Computed values

Crystal  Space group  Functional  Result
In<sub>2</sub>Sr<sub>2</sub>Ge<sub>3</sub>  C2/m  r2SCAN  mean Bader charge (Sr) 1.39 e; mean Bader charge (In) 0.22 e; mean Bader charge (Ge) -1.07 e
AlTa<sub>5</sub>Si<sub>2</sub>  I4/mcm  r2SCAN  mean Bader charge (Ta) 0.53 e; mean Bader charge (Al) -0.09 e; mean Bader charge (Si) -1.27 e
Cs<sub>4</sub>I<sub>2</sub>O<sub>9</sub>  P6<sub>3</sub>/mmc  r2SCAN  mean Bader charge (Cs) 0.90 e; mean Bader charge (I) 3.49 e; mean Bader charge (O) -1.18 e
C<sub>16</sub>H<sub>28</sub>Mg<sub>3</sub>N<sub>2</sub>O<sub>24</sub>  P-1  r2SCAN+rVV10  mean Bader charge (N) -1.40 e; mean Bader charge (H) 0.57 e; mean Bader charge (Mg) 1.78 e; mean Bader charge (C) 0.80 e; mean Bader charge (O) -1.30 e
PdHgK<sub>2</sub>Br<sub>6</sub>  P2<sub>1</sub>/c  r2SCAN+rVV10  mean Bader charge (K) 0.86 e; mean Bader charge (Hg) 0.66 e; mean Bader charge (Pd) 0.51 e; mean Bader charge (Br) -0.48 e
vanadyl difluoride (VOF<sub>2</sub>)  P3<sub>1</sub>  r2SCAN+U  mean Bader charge (V) 2.30 e; mean Bader charge (O) -0.88 e; mean Bader charge (F) -0.71 e
ZnRhZrSc  F-43m  r2SCAN  mean Bader charge (Sc) 1.56 e; mean Bader charge (Zr) 1.43 e; mean Bader charge (Rh) -2.10 e; mean Bader charge (Zn) -0.89 e
Al<sub>2</sub>Ir<sub>2</sub>NiFeZr<sub>2</sub>  P-4m2  r2SCAN  mean Bader charge (Zr) 1.63 e; mean Bader charge (Fe) -0.52 e; mean Bader charge (Ni) -0.68 e; mean Bader charge (Ir) -2.69 e; mean Bader charge (Al) 1.66 e
Na2Fe(SO4)F3  P21/m  r2SCAN+U  mean Bader charge (Na) 0.91 e; mean Bader charge (Fe) 2.11 e; mean Bader charge (S) 4.09 e; mean Bader charge (O) -1.42 e; mean Bader charge (F) -0.78 e
Sr<sub>2</sub>TeSe  P4/mmm  r2SCAN+rVV10  mean Bader charge (Sr) 1.50 e; mean Bader charge (Te) -1.47 e; mean Bader charge (Se) -1.53 e
Ag8ZnAl4  C2/m  r2SCAN  mean Bader charge (Ag) -0.50 e; mean Bader charge (Zn) 0.10 e; mean Bader charge (Al) 0.97 e
InFe<sub>2</sub>CuSe<sub>4</sub>  I-42m  r2SCAN  mean Bader charge (Cu) 0.43 e; mean Bader charge (Fe) 0.94 e; mean Bader charge (In) 1.09 e; mean Bader charge (Se) -0.85 e
BaVBF<sub>10</sub>  Pnma  r2SCAN  mean Bader charge (Ba) 1.82 e; mean Bader charge (V) 2.65 e; mean Bader charge (B) 2.53 e; mean Bader charge (F) -0.70 e
AgMnP2S6  C2  r2SCAN+rVV10  mean Bader charge (Ag) 0.50 e; mean Bader charge (Mn) 1.31 e; mean Bader charge (P) 1.32 e; mean Bader charge (S) -0.74 e
Co<sub>6</sub>YGe<sub>6</sub>  Immm  r2SCAN  mean Bader charge (Y) 1.65 e; mean Bader charge (Co) -0.14 e; mean Bader charge (Ge) -0.13 e
Sc4BBr2Cl3  C2/m  r2SCAN  mean Bader charge (Sc) 1.61 e; mean Bader charge (B) -2.48 e; mean Bader charge (Br) -0.77 e; mean Bader charge (Cl) -0.80 e
AlNbTi  Pnma  r2SCAN  mean Bader charge (Ti) 0.97 e; mean Bader charge (Nb) -0.43 e; mean Bader charge (Al) -0.53 e
nickel sulfarsenide (NiAsS)  P2<sub>1</sub>3  r2SCAN  mean Bader charge (Ni) 0.38 e; mean Bader charge (As) 0.27 e; mean Bader charge (S) -0.64 e
RhPd2AuIn4  R-3m  r2SCAN  mean Bader charge (Rh) -0.73 e; mean Bader charge (Pd) -0.56 e; mean Bader charge (Au) -0.84 e; mean Bader charge (In) 0.67 e
AlW<sub>2</sub>V<sub>5</sub>  I4/mmm  r2SCAN  mean Bader charge (V) 0.48 e; mean Bader charge (W) -1.23 e; mean Bader charge (Al) 0.04 e
ZrCr<sub>2</sub>O<sub>7</sub>  Pnnm  r2SCAN+U  mean Bader charge (Cr) 2.17 e; mean Bader charge (Zr) 2.75 e; mean Bader charge (O) -1.01 e
Rh<sub>4</sub>Ni<sub>4</sub>Fe  I4/mmm  r2SCAN  mean Bader charge (Fe) 0.67 e; mean Bader charge (Ni) 0.10 e; mean Bader charge (Rh) -0.26 e
InZn<sub>2</sub>Sr  Pmma  r2SCAN  mean Bader charge (Sr) 1.31 e; mean Bader charge (Zn) -0.29 e; mean Bader charge (In) -0.73 e
AlGaZn<sub>4</sub>  Pmmm  r2SCAN  mean Bader charge (Zn) -0.13 e; mean Bader charge (Ga) -0.10 e; mean Bader charge (Al) 0.64 e
MoPa<sub>2</sub>CaO<sub>8</sub>  Cmmm  r2SCAN  mean Bader charge (Ca) 1.62 e; mean Bader charge (Pa) 2.96 e; mean Bader charge (Mo) 2.37 e; mean Bader charge (O) -1.24 e
Ga<sub>4</sub>Zn<sub>5</sub>  I4/mmm  r2SCAN  mean Bader charge (Zn) 0.01 e; mean Bader charge (Ga) -0.01 e
Rh<sub>4</sub>ScSi<sub>2</sub>  Pnma  r2SCAN  mean Bader charge (Sc) 1.67 e; mean Bader charge (Rh) -0.84 e; mean Bader charge (Si) 0.85 e
MnTa$_{4}$C$_{2}$S$_{4}$  No. 10  r2SCAN  mean Bader charge (Mn) 1.27 e; mean Bader charge (Ta) 1.83 e; mean Bader charge (C) -2.04 e; mean Bader charge (S) -1.13 e
YMgTiS4  Imma  r2SCAN  mean Bader charge (Y) 2.03 e; mean Bader charge (Mg) 1.68 e; mean Bader charge (Ti) 1.75 e; mean Bader charge (S) -1.37 e
TlCr2OsO8  Cmmm  r2SCAN+U  mean Bader charge (Tl) 1.71 e; mean Bader charge (Cr) 1.96 e; mean Bader charge (Os) 2.67 e; mean Bader charge (O) -1.04 e
TlFrS  Pnma  r2SCAN+rVV10  mean Bader charge (Fr) 0.77 e; mean Bader charge (Tl) 0.35 e; mean Bader charge (S) -1.12 e
Pd<sub>3</sub>NiZr<sub>3</sub>As<sub>4</sub>  Pm  r2SCAN  mean Bader charge (Zr) 1.66 e; mean Bader charge (Ni) -0.08 e; mean Bader charge (Pd) -0.51 e; mean Bader charge (As) -0.84 e